Q: What does optB88-vdW give for 3R-moly disulfide?
A: The calculated band gap is 0.91 eV.

Task: estimate the DFT-PBE result for TaWN2 (#156) ((0001)-plane biaxial strain: +1.6%).
Answer: calculated band gap 0.00 eV

Task: estimate the B3LYP result for Hg3STe2 (#119) (remark: doubtful: the k-mesh, or the interpolation on it, may be too coarse).
Answer: calculated band gap 0.35 eV

Task: estimate the rSCAN result for thallium arsenic selenide (Tl3AsSe3) (#160).
Answer: calculated band gap 0.94 eV
When it is measured, the band gap is 1.3 eV.

Q: What does HSE03 give for a two-dimensional crystal of magnesium monoxide (MgO)?
A: The calculated band gap is 4.02 eV.

Q: What does HSE06@PBE give for HgZn5Se6 (#6)?
A: The calculated band gap is 1.60 eV.

Q: What does PW91 give for ZrTiInN (#187)?
A: The calculated band gap is 0.00 eV.

Task: estimate the HSE03 result for HfPtSe4 (#10).
Answer: calculated band gap 0.38 eV

Q: What does HSE06@PBE give for bromine(III) fluoride (BrF3) (#36) ((001)-plane biaxial strain: +0.5%)?
A: The calculated band gap is 3.76 eV.

Task: estimate the DFT (LDA) result for ScVSe2Te2 (#187) ((0001)-plane biaxial strain: +2%).
Answer: calculated band gap 0.00 eV

Q: What does WC give for bismuth vanadium tetraoxide (BiVO4) (#125) ((001)-plane biaxial strain: +1%)?
A: The calculated band gap is 1.37 eV.

Task: estimate the DFT (LDA) result for Zn5S2Se2Te (I-4m2).
Answer: calculated band gap 1.09 eV